{"compound": "monoclinic Cd₄S₂SeTe", "space_group": "Pm", "system": "at 2 GPa", "method": "PBEsol", "lattice parameter a [Å]": 6.936, "b lattice parameter [Å]": 4.236, "length of lattice vector c [Å]": 7.320, "ρ [g/cm³]": 5.562, "average nearest-neighbour interatomic distance [Å]": 2.546, "shortest center-to-vertex distance in the Te coordination polyhedron [Å]": 2.722}